Calculated properties

trigonal CV2 in P-3m1, [0001] axis strained by +3%, remaining dimensions unchanged by r2SCAN -> density of states N(E) averaged over approximately E_F ± 0.2 eV 0.394 states/eV per atom, Fermi-surface average of v_F 2.304 10⁵ m/s, strain-induced change in total energy 13.52 meV/atom, axial stress under uniaxial loading (tensile positive) 12.99 GPa
orthorhombic Sr2IrRuFe2Ge4 in C222 by r2SCAN -> density of states N(E) averaged over approximately E_F ± 0.2 eV 0.524 states/eV per atom, spin polarization near E_F -1.24 %, largest local spin magnetic moment μ_spin 2.740 μB
tetragonal La2MgO2 in I4/mmm by HSE06 -> density of states N(E) averaged over approximately E_F ± 0.2 eV 0.487 states/eV per atom
PbSi3CGe3 in Pmm2 by LDA -> density of states N(E) averaged over approximately E_F ± 0.2 eV 0.024 states/eV per atom
ZrRuIrSi2 in I-4m2 by r2SCAN-L -> density of states N(E) averaged over approximately E_F ± 0.2 eV 0.424 states/eV per atom
FeB-type titanium monosilicide, (001) plane strained biaxially by +1%, remaining dimensions unchanged by LAK -> density of states N(E) averaged over approximately E_F ± 0.2 eV 0.274 states/eV per atom
tetragonal PtPdNi2Si2 in P4mm, [001] axis strained by +1.6%, remaining dimensions unchanged by LDA -> density of states N(E) averaged over approximately E_F ± 0.2 eV 0.164 states/eV per atom, strain-induced change in total energy 3.768 meV/atom, axial stress under uniaxial loading (tensile positive) 6.115 GPa
cubic RhSn2 in Fm-3m by HSE06 -> density of states N(E) averaged over approximately E_F ± 0.2 eV 0.316 states/eV per atom, Fermi-surface average of v_F 9.900 10⁵ m/s, arithmetic mean of the Voigt and Reuss shear moduli 34.44 GPa, Hill-averaged Young's modulus 94.16 GPa, elastic stiffness c11 168.7 GPa, elastic stiffness c12 92.42 GPa